Computed values

We ran PET-MAD-S 1.6 (machine-learned potential) on Cu3AlS4 (I-42m) (remark: without LO-TO splitting) and found that its highest optical phonon frequency at Γ is 428 cm⁻¹. We ran PBEsol on MgPt₂Ga (P4/mmm) (remark: without LO-TO splitting) and found that its highest optical phonon frequency at Γ is 304 cm⁻¹. We ran PET-OMat-S (machine-learned potential) on V₃W₅ (Im3̄m) (-1.5% biaxial strain in the (110) plane) (remark: without LO-TO splitting) and found that its highest optical phonon frequency at Γ is 305 cm⁻¹. We ran HSE06 on CoPd₃ (P4/mmm) (remark: without LO-TO splitting) and found that its highest optical phonon frequency at Γ is 239 cm⁻¹. We ran PBEsol on ZnPbP₂ (P4̄m2) (remark: without LO-TO splitting) and found that its highest optical phonon frequency at Γ is 313 cm⁻¹. We ran PBEsol on LaGaOSe₂ (Aem2) (remark: without LO-TO splitting) and found that its highest optical phonon frequency at Γ is 457 cm⁻¹. We ran r2SCAN on AlB₃As₄ (R3m) (at 5 GPa) (remark: without LO-TO splitting) and found that its highest optical phonon frequency at Γ is 711 cm⁻¹. We ran r2SCAN+rVV10 on MoPt₂Se₄Te₂ (P3̄m1) (remark: without LO-TO splitting) and found that its highest optical phonon frequency at Γ is 208 cm⁻¹.